Simulation summary

Compound & Symmetry & Case & Functional & Remark & Result & observed \\
\hline
SnGeSc2Sb2S8 & C222 & - & PBE & doubtful: it includes the strain energy of another functional's geometry & enthalpy of mixing ΔH$_{mix}$ from the I$\bar{4}$m2 end members SnScSbS$_4$ and GeScSbS$_4$ -2.800 meV per atom & - \\
Bi$_2$O$_2$Se (bismuth oxyselenide) & I4/mmm, tetragonal & (100) surface plane, 3.9 Å film & PBE & - & surface energy σ 0.37 J m-2 & - \\
GaAl$_4$As$_5$ & Imm2, orthorhombic & (100) surface plane, 8.0 Å film & PBE & doubtful: it includes the strain energy of another functional's geometry & surface energy σ 0.68 J m-2 & - \\
Al$_3$InGa$_4$Sb$_8$ & P1, triclinic & - & PBEsol & doubtful: the gap is so narrow that the bands may be crossed or inverted & calculated VBM–CBM gap 0.12 eV & - \\
InGaSc$_2$O$_6$ & Cm, monoclinic & - & PBEsol & - & E$_f$ -2.63 eV atom⁻¹ & - \\
InGaSSe & R3m, rhombohedral & free-standing 2D crystal, 4 layers & HSE06@PBE & - & calculated VBM–CBM gap 1.04 eV & - \\
paratellurite (tellurium dioxide) & - & - & PBEsol & - & lattice constant a 4.821 Å; cell parameter along the c axis 7.447 Å; mass density 6.125 g/cm3; mean nearest-neighbour (NN) spacing 1.918 Å; shortest nearest-neighbor distance 1.918 Å & a = 4.81, c = 7.613 Å (paratellurite, tetragonal), density = 5.99 g/cm³ (paratellurite, 298 K) \\
LaAgO$_2$ & P6$_3$/mmc, hexagonal & (11$\bar{2}$0) surface plane, 7.7 Å film & r2SCAN & - & calculated VBM–CBM gap 2.82 eV & - \\